First-principles data

diamond(100)-2×1, clean, symmetric-dimer model, surface C atom (bonded to 3 C, and to Cl of the adsorbate; 0.1 Å above the adsorbate-free surface's top heavy atom) beside intact adsorbed HfCl4, coverage 0.99 per nm² | HSE06 ΔSCF on r2SCAN+rVV10 geometries (remark: its lab check passed, but had no case like this; a lower magnetic state wasn't used) | core-level C 1s binding energy (from the vacuum level of the adsorbate-free surface, calibrated to one measured line): 292.01 eV | core-level C 1s binding-energy shift (relative to the substrate's own line): 1.01 eV